BaMg2Bi2 (space group I4/mmm, tetragonal), (101)-oriented surface, 17.6 Å film / HISS / ionization potential (IP): 4.7 eV